Computed values

In the lab, H3InO3 (dzhalindite, Im-3) shows a density of 4.45 g/cm³. With PBE+D3(BJ), we obtain for H₃InO₃ [P2₁/c] a density of 4.115 g/cm³, a mean distance to the nearest neighbour of 1.161 Å, a lattice constant a of 4.845 Å, a lattice constant b of 9.852 Å, a lattice constant c of 5.698 Å and a β of the conventional cell of 100.2 °.
With DFT (PBEsol), we obtain for Na2Br3 [R-3c] a density of 3.410 g/cm³, a mean distance to the nearest neighbour of 2.929 Å, a lattice constant a of 7.934 Å, a lattice constant c of 15.31 Å and a mean distance from the Br site to its 4 nearest neighbours of 2.936 Å.
Calculations on HfSiC2 [P63mc] with DFT (PBE) yield a density of 7.202 g/cm³, a mean distance to the nearest neighbour of 1.957 Å, a lattice constant a of 3.369 Å, a lattice constant c of 10.81 Å and a mean distance from the Hf site to its 4 nearest neighbours of 2.129 Å.
With DFT (PBE), we obtain for Li2ScTaRh4 [R-3m] a density of 9.171 g/cm³, a mean distance to the nearest neighbour of 2.630 Å, a lattice constant a of 4.375 Å, a lattice constant c of 21.34 Å and a mean distance from the Ta site to its 8 nearest neighbours of 2.647 Å.
With DFT (PBEsol), we obtain for ordered In₀.₂₅Ga₀.₇₅As₀.₇₅P₀.₂₅ [Amm2] a density of 5.153 g/cm³, a mean distance to the nearest neighbour of 2.453 Å, a lattice constant a of 4.040 Å, a lattice constant b of 8.085 Å, a lattice constant c of 11.44 Å and a mean distance from the P site to its 4 nearest neighbours of 2.435 Å.
Calculations on MgZn₂SeTe₂ [P3m1] with DFT (PBE) yield a density of 4.678 g/cm³, a mean distance to the nearest neighbour of 2.629 Å, a lattice constant a of 4.336 Å, a lattice constant c of 10.67 Å and a mean distance from the Zn site to its 4 nearest neighbours of 2.641 Å.
With DFT (PBEsol), we obtain for Ag2HgSi [F-43m] a density of 10.34 g/cm³, a mean distance to the nearest neighbour of 2.851 Å, a lattice constant a of 6.585 Å and a mean distance from the Si site to its 8 nearest neighbours of 2.851 Å.
With DFT (PBEsol), we obtain for Mn₂Se₃ [R3̄] a density of 6.565 g/cm³, a mean distance to the nearest neighbour of 2.437 Å, a lattice constant a of 6.101 Å, a lattice constant c of 16.33 Å and a mean distance from the Se site to its 4 nearest neighbours of 2.438 Å.
Experiment gives HfSi (FeB type, Pnma) a density of 10.27 g/cm³. Calculations on HfSi [Cmmm] with DFT (PBEsol) yield a density of 10.13 g/cm³, a mean distance to the nearest neighbour of 2.718 Å, a lattice constant a of 3.857 Å, a lattice constant b of 4.586 Å, a lattice constant c of 3.830 Å and a mean distance from the Hf site to its 12 nearest neighbours of 2.900 Å.
Calculations on MnRu₂CoGe₂ [P3m1] with DFT (PBEsol) yield a density of 9.997 g/cm³, a mean distance to the nearest neighbour of 2.493 Å, a lattice constant a of 4.133 Å, a lattice constant c of 5.180 Å and a mean distance from the Ru site to its 14 nearest neighbours of 2.727 Å.
Calculations on TaHfN₂ [P4/mmm] with DFT (LDA) yield a density of 15.09 g/cm³, a mean distance to the nearest neighbour of 2.199 Å, a lattice constant a of 3.114 Å, a lattice constant c of 4.398 Å and a mean distance from the Hf site to its 6 nearest neighbours of 2.201 Å.
Calculations on Y₂ScAsN₄ [Pmm2] (at 8 GPa) with DFT (PBE) yield a density of 5.670 g/cm³, a mean distance to the nearest neighbour of 2.197 Å, a shortest distance from N to its first shell of neighbours of 1.869 Å, a longest distance from N to its first shell of neighbours of 2.367 Å and a change in volume of -17.02 %.